Simulation summary

Task: estimate the r2SCAN+rVV10 result for P6/mmm ThNi2(10-11) on Fm-3m RbH(100).
Answer: shortest interfacial contact distance 1.60 Å and interface dipole 2.91 eV

Task: estimate the r2SCAN+rVV10 result for ferric oxide (0001) (R-3c) with a scandium diboride (10-11) (P6/mmm) overlayer.
Answer: shortest interfacial contact distance 1.45 Å and interface dipole 0.34 eV

Q: What does r2SCAN+rVV10 give for magnesium oxide (100) (Fm-3m) with a cobalt(0001) (P6_3/mmc) overlayer?
A: The shortest interfacial contact distance is 2.30 Å and the interface dipole is 1.90 eV.

Task: estimate the r2SCAN+rVV10 result for Cmcm HfSi2(010) on Pbca HfO2(010).
Answer: shortest interfacial contact distance 2.03 Å and interface dipole 0.39 eV

Q: What does r2SCAN+rVV10 give for a nickel(111)/potassium magnesium fluoride (110) stack?
A: The equilibrium interface separation d_eq is 2.00 Å.

Q: What does r2SCAN+rVV10 give for Mg3Nb6O11(0001) (P-3m1) with an iron diarsenide (001) (Pnnm) overlayer?
A: The work of separation is 1.42 J/m², the shortest interfacial contact distance is 2.01 Å and the interface dipole is 1.16 eV.

Q: What does r2SCAN with HSE06's opening give for amorphous SiO2/largely crystalline HfO2 with a layer of Nd-Sm oxide containing 75% Nd and 25% Sm (remark: a learned potential made the glass; 4f levels left out)?
A: The computed slab band gap is 4.969 eV.

Task: estimate the HSE06 hybrid DFT result for I-42d AgInTe2(110) on F-43m InSb(110) (remark: not checked against measurements).
Answer: VBO (AgInTe2 relative to InSb) -0.42 eV and CBO (AgInTe2 relative to InSb) 0.29 eV

Q: What does r2SCAN+rVV10 give for silicon carbide (110) (F-43m) with a copper dialuminide (110) (I4/mcm) overlayer (remark: this method failed a lab check: work of separation)?
A: The work of separation is 2.65 J/m².

Q: What does dielectric-dependent PBE0 give for amorphous Zn0.6Zr0.4O1.4 on 4H-SiC (remark: a learned potential made the glass)?
A: The computed dielectric film band gap (E_g) is 4.584 eV.

Task: estimate the r2SCAN meta-GGA result for tetragonal Cu1 Ga1 Te2 in No. 122 (remark: a coarse k-mesh leaves it low).
Answer: relative permittivity (electronic part) 10.4
Experiment gives it an electronic permittivity of 8 (chalcopyrite, from refractive index squared).

Task: estimate the HSE06 + SOC result for the AlxGa1−xAs (x = 0.9375)/In0.4375Al0.0625Ga0.5P heterojunction on GaAs(001).
Answer: CBO (In0.4375Al0.0625Ga0.5P relative to Al0.9375Ga0.0625As) 0.085 eV, VBO (Al0.9375Ga0.0625As relative to In0.4375Al0.0625Ga0.5P) 0.005 eV, computed E_g(Al0.9375Ga0.0625As) 1.968 eV and computed E_g(In0.4375Al0.0625Ga0.5P) 2.058 eV

Q: What does dielectric-dependent PBE0 give for the a-Lu0.8Si0.2O1.6/gallium nitride interface (remark: a learned potential made the glass)?
A: The computed dielectric film band gap (E_g) is 6.092 eV.

Q: What does r2SCAN+rVV10 give for P-3m1 La2O3(01-11) on Pnma GeSe(100)?
A: The work of separation is 0.65 J/m², the shortest interfacial contact distance is 1.87 Å and the interface dipole is -1.33 eV.

Task: estimate the r2SCAN+rVV10 result for iridium(111) (Fm-3m) with a lanthanum oxyorthosilicate (010) (P2_1/c) overlayer (remark: this method missed its lab check).
Answer: total (electronic + ionic) out-of-plane dielectric constant of the film 14.8

Q: What does r2SCAN with hybrid band edges give for the a-CaO/gallium antimonide interface (remark: a learned potential made the glass; this method failed its lab check)?
A: The CBO (CaO relative to GaSb) is 1.377 eV and the VBO (GaSb relative to CaO) is 2.875 eV.